{"formula": "Ca4Hf3O10", "sg": "I4/mmm", "xc": "MACE-MPA-0 (machine-learned potential)", "average volume per atom [A^3/atom]": 14}
{"formula": "Cr-Pt compound Cr₃Pt₄", "sg": "I4/mmm", "xc": "PET-OMat-S (machine-learned potential)", "remark": "without LO-TO splitting", "maximum zone-center phonon frequency (no LO-TO splitting) [cm^-1]": 290}
{"formula": "iron disilicide", "sg": "Cmce", "case": "P = 4 GPa", "xc": "OFR2", "conduction-band effective mass [mₑ]": 5.81}
{"formula": "Ni-Au-In compound Ni₂AuIn", "sg": "F4̄3m", "xc": "r2SCAN", "ρ_calc [g/cm³]": 12.11, "avg. NN distance r_NN [Å]": 2.673, "lattice parameter a [Å]": 6.174, "average of the 8 shortest interatomic distances from the In site [Å]": 2.673}